| Formula | Space group | Method | Remark | Result |
|---|---|---|---|---|
| interface between Sn (100) and Sc$_{2}$O$_{3}$ (110) | - | r2SCAN+rVV10 | this method failed a lab check: a work of adhesion's change between two substrates | work of separation 0.680 J/m²; work of adhesion (at most twice the metal's surface energy) 0.682 J/m²; contact angle 81.5 degrees |
| BaO$_{2}$ (110)/RuSb$_{2}$ (010) heterojunction | - | r2SCAN+rVV10 with HSE06 band edges | - | valence offset (film less substrate) -0.672 eV; conduction offset (film less substrate) 2.66 eV |
| MnSb (10$\bar{1}$1) on top of SrIn$_{2}$P$_{2}$ (0001), coincidence cell 2 | - | r2SCAN+rVV10 | this method failed a lab check: work of separation | work of separation 1.94 J/m² |
| SiB$_{3}$ (110)/KLaO$_{2}$ (0001) heterojunction | - | r2SCAN+rVV10 with HSE06 band edges | - | valence offset (film less substrate) -1.02 eV; conduction offset (film less substrate) -3.96 eV |
| Cu2ZnGeS4(001) on top of SnO(001) | - | r2SCAN+rVV10 with HSE06 band edges | - | valence offset (film less substrate) -0.368 eV; conduction offset (film less substrate) 1.05 eV |
| SrN$_{2}$O$_{6}$ (100) on top of BeS (100) | - | r2SCAN+rVV10 | - | shortest distance across 1.63 Å |
| Sn (100) on top of ZrGe$_{2}$ (001) | - | r2SCAN+rVV10 | - | work of separation 1.19 J/m²; shortest distance across 2.71 Å; contact potential -0.174 eV |
| ScAu$_{2}$Al | Fm$\bar{3}$m | r2SCAN meta-GGA | - | magnetic moment 0.00 μB/atom |
| TiY/a-ZrO$_{2}$ | - | r2SCAN with HSE06 band edges | a learned potential made the glass; doubtful | hole barrier 4.30 eV |
| Fm-3m Ca(110) on Cmcm Ca3VN3(001) | - | r2SCAN+rVV10 with HSE06 band edges | this method failed a lab check: a barrier's change between two metals on one substrate | electron barrier 0.449 eV; hole barrier 1.46 eV |
| monolayer BiOI on Ru(10-10) | - | r2SCAN+rVV10 | - | unrelaxed work of separation 0.919 J/m²; spacing 2.54 Å; work function of the contact 4.83 eV; change of vacuum level on adding the sheet -0.500 eV |
| AlPb on amorphous SiO2 | - | r2SCAN with HSE06 band edges | a learned potential made the glass; doubtful | hole barrier 5.40 eV |
| β-(Al$_{x}$Ga$_{1-x}$)$_{2}$O$_{3}$ (x = 0.75)/β-AlGaO$_{3}$ heterostructure, coherently strained to ($\bar{2}$01)-oriented β-AlGaO$_{3}$ | - | a dielectric-dependent hybrid + spin-orbit coupling | - | electron barrier from the first layer into the second -0.396 eV; theoretical first layer's gap 6.93 eV; theoretical second layer's gap 6.33 eV |
| SrNb$_{2}$O$_{6}$ (010) on top of Bi$_{2}$Sn$_{2}$O$_{7}$ (110) | - | r2SCAN+rVV10 | - | work of separation 1.00 J/m²; shortest distance across 2.03 Å; interface dipole -0.0499 eV |
| Im-3m Nb(110) on P-4m2 AlGaAs2(100) [zincblende (110)] | - | r2SCAN+rVV10 | this method failed a lab check: work of separation | work of separation 2.57 J/m² |
| MnPdGe | P$\bar{6}$2m | r2SCAN meta-GGA | - | strain at the best match to Si(111) that keeps its symmetry 0.8 %; smallest cell that fits Si(111) within 2% 39 Å²; strain at the best simple match to Si(111) that keeps its symmetry 0.8 %; strain at the best simple match to Si(111) 0.8 % |